Computed values

Al2Ga2GeAs2Se (space group C2) by GGA-PBEsol -> V/N 23.2 Å³/atom
orthorhombic InGa3Sb2As2 (space group Amm2, no. 38) by HISS -> V/N 26.7 Å³/atom
tetragonal Ga5AsSb4 (space group I-4m2, no. 119) by r²SCAN -> lowest ω_opt(Γ) (< 0 if imaginary) 48.75 cm⁻¹, mean κ_lat (T = 300 K) 21.56 W/m·K, κ_L perpendicular to c at room temperature 24.05 W/m·K, isotropic average of the lattice thermal conductivity tensor at room temperature in the absence of isotopic disorder 21.98 W/m·K
tetragonal MgIn2SiN4 (space group I-42m, no. 121) by HSE -> calculated E_g (direct) 2.596 eV
ZnHfN2 (space group P3m1), +4.5% uniaxial strain along [0001], other dimensions held by evGW0@r2SCAN -> calculated E_gap 3.10 eV
trigonal ZrSiC2 (space group P3m1, no. 156) by GGA-PBEsol -> calculated E_gap 0.85 eV
orthorhombic SnSi11 (space group Pmm2, no. 25) by PET-OMAD-S (machine-learned potential) -> Debye temperature Θ_D from the average sound velocity 475.9 K
tetragonal BeZnSe2 (space group P-4m2, no. 115) by r²SCAN -> V/N 19.9 Å³/atom
rhombohedral MgMn2Zn4O7 (space group R3m, no. 160) by MACE-MPA-0 (machine-learned potential) (remark: not the ground state) -> compression modulus 118 GPa
Fr2SeS2 (space group Cmc21) by PET-MAD-S 1.6+D3(BJ) (machine-learned potential) -> modulus of rigidity (Hill average) 6.19 GPa, Young's modulus (Voigt–Reuss–Hill average) 15.92 GPa, maximum zone-centre phonon frequency ω_max of the modelled cell 369.4 cm⁻¹, mixing enthalpy with respect to Cmc21 Fr2Se3 and Cmc21 Fr2S3 -2.265 meV per atom, VRH Poisson's ratio 0.287, polycrystalline longitudinal sound velocity 1.966 km/s
trigonal Sn2GeSe3 (space group P3m1, no. 156), +0.8% biaxial strain in the (11-20) plane by GGA-PBEsol -> V/N 25.0 Å³/atom
cubic Mg4AgPt3Sb4 (space group P-43m, no. 215) by GGA-PBEsol -> heat of formation -0.60 eV per atom
AgCuIn2 (space group Amm2) by GGA-PBEsol -> mean density of states in a window of roughly ±0.2 eV centred on E_F 0.289 states/eV per atom, modulus of rigidity (Hill average) 22.34 GPa, Young's modulus (Voigt–Reuss–Hill average) 61.32 GPa, Drude ħω_p (rms average over x, y and z) 7.918 eV, product of resistivity and electron mean free path, averaged over directions 9.769 10⁻¹⁶ Ω m², VRH Poisson's ratio 0.372
tetragonal BaHN (space group I4mm, no. 107) by GGA-PBEsol -> static dielectric constant ε_0 20.6
cubic Ta6SeS (space group Pm-3, no. 200) by r²SCAN -> V/N 16.8 Å³/atom
orthorhombic CdZn2S2Se (space group C222, no. 21) by Stillinger-Weber (force field) (remark: doubtful: it relaxed to a cell whose proportions differ from the given one's by over 8%) -> lowest ω_opt(Γ) (< 0 if imaginary) 54.23 cm⁻¹
orthorhombic Zn2PtAg (space group Pmmm, no. 47) by GGA-PBEsol -> D_calc 12.34 g/cm³, average nearest-neighbor distance ⟨d_NN⟩ 2.679 Å, a-axis lattice constant 2.812 Å, lattice parameter b 3.601 Å, lattice constant c 5.764 Å, mean Zn-site bond distance (CN = 14) 2.872 Å
monoclinic RbAgZnS2 (space group C2/c, no. 15) by PET-OMat-S+D3(BJ) (machine-learned potential) -> V/N 23.5 Å³/atom
tetragonal Cu2InAuSn2 (space group P-4m2, no. 115) by r²SCAN -> V/N 20.1 Å³/atom
rhombohedral BaLa2SnO6 (space group R3, no. 146), +1.5% uniaxial strain along [0001] by PET-MAD-S 1.6 (machine-learned potential) -> V/N 17.0 Å³/atom
tetragonal Cs2NaAuO (space group P4/mmm, no. 123) by r²SCAN (remark: doubtful) -> average electron effective mass 0.30 m0
half-Heusler TiPtGe, -1% uniaxial strain along [001] by DSH -> calculated E_g (direct) 2.440 eV
monoclinic CrAuTe4 (space group P2/m, no. 10) by HSE (remark: not the ground state) -> magnetic moment 0.50 μ_B/atom
tetragonal LaCoBN (space group P4/nmm, no. 129) by r²SCAN -> D_calc 7.256 g/cm³, average nearest-neighbor distance ⟨d_NN⟩ 1.909 Å, a-axis lattice constant 3.719 Å, mean Co-site bond distance (CN = 4) 2.102 Å
orthorhombic Sc4AsSe3 (space group Cmmm, no. 65) by DFT-LDA (remark: without LO-TO splitting) -> ω_max(Γ) 275 cm⁻¹
monoclinic NiCu2 (space group C2/m, no. 12) by optB88-vdW -> V/N 11.5 Å³/atom
tetragonal TaIrRhIn (space group I-4m2, no. 119) by MACE-MPA-0 (machine-learned potential) (remark: without LO-TO splitting) -> ω_max(Γ) 191 cm⁻¹
cubic HfAuAl (space group F-43m, no. 216) by r²SCAN (remark: without LO-TO splitting) -> ω_max(Γ) 261 cm⁻¹
In3Al2AsSb4 (space group R3m) by PET-OMat-S (machine-learned potential) (remark: without LO-TO splitting) -> ω_max(Γ) 335 cm⁻¹
fluorite-type AuAl2, +2.4% biaxial strain in the (001) plane by DFT-LDA -> lowest ω_opt(Γ) (< 0 if imaginary) 220.0 cm⁻¹
In2Ga3P3O3 (space group Pmm2) by HSE -> average electron effective mass 0.21 m0
monoclinic SrCaSn3O8 (space group Cm, no. 8) by rigid-ion Morse (force field) -> V/N 14.5 Å³/atom